First-principles data

O-vacancy defect near the interface of an amorphous La2O3 film on amorphous HfO2 (at a depth of 2.3 Å in amorphous HfO2 from interface 1, 3-fold coordinated by Hf, E_F = E_VBM of a-La2O3, relative to molecular O2) was studied in HISS (remark: one site in one model; not checked against measurements), where its formation energy, charge state +1 equals 1.95 eV and its formation energy, charge state 0 equals 6.07 eV. CHC(O)CHCC adsorbed on Rh(100) was studied in r²SCAN+rVV10//rev-vdW-DF2 (remark: the same calculation in rev-vdW-DF2 missed its lab check), where its formation energy (gas-phase references: CH4, H2O, H2) equals 6.23 eV. Within RPBE//rev-vdW-DF2, cyclo-C(CH2CH)CHCHCHCH_ads at the Ir(100) surface (remark: the same calculation in rev-vdW-DF2 missed its lab check) is found to have an E_f (vs. CH4(g), H2(g)) of 6.90 eV. Within RPBE//rev-vdW-DF2, AlH(CH3) adsorbed on RuAl(110) exposing both Al and Ru atoms (remark: the same calculation in rev-vdW-DF2 missed its lab check) is found to have an E_f relative to Al(s) and CH4(g) of -1.24 eV. Within r²SCAN, an interstitial C atom close to the interface between SiO2 and 4H-SiC(11-20) (6.3 Å into the 4H-SiC from interface 2, bonded to 1 C + 2 Si at charge +2, bonded to 1 C + 3 Si at charge -2, Fermi level at the VBM of 4H-SiC, against graphite) (remark: one site in one model; not checked against measurements) is found to have a formation energy, charge state +2 of 4.59 eV, a formation energy, charge state +1 of 5.17 eV, a formation energy, charge state 0 of 6.36 eV, a formation energy, charge state -1 of 8.40 eV and a formation energy, charge state -2 of 10.78 eV. Within r²SCAN+rVV10//rev-vdW-DF2, atomic H adsorbed on Ru(10-15) precovered with 1.2 dmpd per nm² (1.69 nm² cell, dmpd: 2,4-dimethylpentadienyl) (remark: the same calculation in rev-vdW-DF2 missed its lab check on clean surfaces) is found to have a formation energy relative to H2(g) of -0.75 eV. CCCC(CF2)O adsorbed on Al/Cu-terminated η2-CuAl(001) (axes b < c < a) was studied in optB88-vdW//rev-vdW-DF2 (remark: the same calculation in rev-vdW-DF2 missed its lab check), where its formation energy (gas-phase reference states: CH4, H2O, HF, H2) equals 8.33 eV. interstitial-type Ga defect near the boundary of non-crystalline Al2O3 on non-crystalline InGa3Zn2O8 (6.7 Å into the amorphous InGa3Zn2O8 from interface 1, bonded to 5 O at charge +3, Fermi level at the VBM of amorphous InGa3Zn2O8, against α-Ga) was studied in HSE (remark: one site in one model; includes a wider rearrangement of the stack; the defect moves or rebonds away from this site; not converged with the cell's size; a hybrid's energy for a metal is a doubtful reference; not checked against measurements), where its formation energy, charge state +3 equals -8.40 eV. SiI2CH3 adsorbed on Mo/Si-terminated tetragonal MoSi2(110) was studied in rev-vdW-DF2 (remark: this method missed its lab check), where its formation energy (gas-phase reference states: CH4, SiH4, HI, H2) equals -3.82 eV. Within HISS, an O vacancy close to the SiO2/Al0.25Ga0.75N interface for the two polar orientations of Al0.25Ga0.75N (5.6 Å into the amorphous SiO2 from interface 1, the metal face, (0001), of Al0.25Ga0.75N against SiO2, at a site bonded to 2 Si, Fermi level at the VBM of Al0.25Ga0.75N, against O2 molecules) (remark: one site in one model; not converged with the cell's size; not checked against measurements) is found to have a formation energy, charge state +2 of 0.10 eV and a formation energy, charge state +1 of 3.48 eV. Within DD-PBE0, the O-site F dopant in a-In2O3 (O site initially coordinated by four In (2.12, 2.15, 2.17, 2.47 Å), Fermi level at the CBM, chemical potentials from ½F2 and ½O2) (remark: a learned potential made the glass; not checked against measurements; one site in one model; includes a lasting rearrangement of the glass) is found to have a formation energy of the defect in the +1 charge state of -1.50 eV. CH3C(CH2)N* on Al-terminated NiAl(100) was studied in RPBE//rev-vdW-DF2 (remark: the same calculation in rev-vdW-DF2 missed its lab check), where its formation energy (gas-phase references: CH4, NH3, H2) equals 2.37 eV.